cubic RbKTiCl₆ in F-43m, #216 by DFT (PBEsol) -> volume 26.2 Å³/atom
monoclinic Cs₂AuCuO₂ in C2/m, #12 by r2SCAN meta-GGA -> mean electron mass 0.98 m_e
tetragonal In₂PSb in P-4m2, #115, P-4m2 order with 33% unlike pairs by DFT-LDA (remark: doubtful: it includes the strain energy of another functional's geometry) -> energy of formation -0.08 eV/atom
orthorhombic MnCoPtNi in Pmmm, #47 by r2SCAN meta-GGA -> net moment 1.70 μB/atom
trigonal MgZnO₂ in P3m1, #156, +1% biaxial strain in the (0001) plane by WC -> energy relative to the unstrained cell 1.218 meV/atom, mean in-plane stress, positive in tension 1.453 GPa
SnGeSe₂, two-dimensional crystal, +3.2% uniaxial strain in its plane, at right angles to a shortest lattice vector by DFT (PBEsol) -> transverse strain in the plane -1.530 %
rhombohedral Mn₂STe in R3m, #160, +1.5% shear strain between [0001] and [11-20] by revTPSS -> net moment 2.46 μB/atom
zinc blende indium nitride by PBE+D3(BJ) -> energy of formation 0.03 eV/atom; vs observed: InN (P63mc): formation enthalpy -4.8 kcal/mol (298 K)
rhombohedral CuCrAsBr in R3m, #160 by DFT (PBE) -> largest spin moment on one atom 3.062 μB
cubic LiCdF₃ in Pm-3m, #221 by PET-MAD-S 1.6 (machine-learned potential) -> shear modulus (Hill average) 49.51 GPa, Young's modulus (Hill average) 127.0 GPa, elastic constant C11 191.0 GPa, elastic constant C12 50.90 GPa, elastic constant C44 39.14 GPa, Poisson's ratio (Hill average) 0.283
orthorhombic Pb₈SSe₇ in Amm2, #38, +2% uniaxial strain along [100], other dimensions held by rev-vdW-DF2 (remark: doubtful) -> energy relative to the unstrained cell 4.189 meV/atom
SnSi4 in Cm, -1.2% biaxial strain in the (001) plane by DFT (PBEsol) -> energy relative to the unstrained cell 3.490 meV/atom, mean in-plane stress, positive in tension -2.107 GPa
monoclinic Fe₃Pd in C2/m, #12 by MACE-MPA-0 (machine-learned potential) -> energy of formation 0.07 eV/atom
trigonal Pt₆GeSi₂ in P31m, #157, at 2 GPa by DFT (PBEsol) -> lattice constant a 6.593 Å, lattice constant c 3.492 Å, density 16.41 g/cm³, mean distance to the nearest neighbour 2.429 Å, shortest distance from Pt to its first shell of neighbours 2.361 Å, longest distance from Pt to its first shell of neighbours 2.870 Å
SiC in P3m1, -1.2% biaxial strain in the (10-10) plane by PBEsol+D3(BJ) -> calculated band gap 1.52 eV; vs observed: unstrained SiC (3C): band gap 2.3 eV (indirect; same value listed for 0 K and room temperature)
tetragonal SnGe₃ in P-4m2, #115, +2% uniaxial strain along [110] by GFN1-xTB (tight binding) -> volume 26.2 Å³/atom
Hf2ZrS6 in P-3m1 by GW (G0W0 from PBE) -> calculated band gap 1.78 eV
α-tin selenide in Pnma, #62 by GLLB-SC -> hole mass (harmonic mean over directions) 0.269 m_e; vs observed: hole mass 0.15 m_e (orthorhombic, distorted NaCl)
trigonal WMo₃S₄Se₄ in P3m1, #156, +2% biaxial strain in the (0001) plane by PBE+D3(BJ) (remark: doubtful: the gap is so narrow that the bands may be inverted) -> hole mass (harmonic mean over directions) 0.766 m_e
cubic perovskite potassium bismuthate in Pm-3m, #221 by PET-OMAD-S (machine-learned potential) -> lowest optical phonon at the zone centre (negative if imaginary) 93.62 cm⁻¹
hexagonal HfSeTe in P-6m2, #187, -1.5% biaxial strain in the (0001) plane, other dimensions held by DFT-LDA -> density of states within about 0.2 eV of the Fermi level 0.392 states/eV per atom, energy relative to the unstrained cell 4.564 meV/atom, mean in-plane stress, positive in tension -2.051 GPa
tetragonal Sr₂FeNbO₆ (strontium iron niobate) in P4/mmm, #123 by r2SCAN meta-GGA -> energy of formation -2.87 eV/atom
orthorhombic Ba₂CaTi₃O₉ in Amm2, #38 by rigid-ion Morse (force field) (remark: doubtful) -> volume 12.4 Å³/atom
orthorhombic In₃GaP₃Sb in Pmm2, #25 by DFT (PBEsol) -> volume 25.9 Å³/atom